DFT results

Compound; Space group; System; Functional; Result
triclinic W6La4O23Te; P1; -; hybrid DFT (HSE06); "calculated lowest direct bandgap 2.96 eV; calculated band gap including spin-orbit coupling 2.76 eV; density ρ 6.67 g/cm³; formation energy ΔEcp relative to the most competing phases 51 meV per atom"
tetragonal Co2Mg7O9; I4/mmm; -; r²SCAN+U; "shear modulus of elasticity 121 GPa; E-modulus 294 GPa"
Pb(CO3)2; P21/c; interstitial He; DFT (r2SCAN); "Eb of one added He atom -0.32 eV; lattice volume expansion due to a single helium interstitial 12.7 Å^3; difference in total cell magnetic moment (with minus without one interstitial He atom) 0.00 μB"
monoclinic Pt2OsSb2As2Te2; P2_1; neutral Sb vacancy, Sb-rich regime; r²SCAN+rVV10; formation energy 3.61 eV
SrAu2O4; P42/mmc; -; r²SCAN+rVV10; magnetic moment 0.00 μB per atom
cubic ZnPtHfMg; F-43m; -; DFT (r2SCAN); "density ρ 11.40 g/cm³; cohesive energy (E_coh) 4.49 eV atom⁻¹; DOS at EF 0.483 per eV per atom"
rhombohedral Sc15FeO24; R-3; -; DFT (r2SCAN); volume 11.8 Å³/atom
orthorhombic AuCuPdZr; Pmn2_1; -; DFT (r2SCAN); volume 16.2 Å³/atom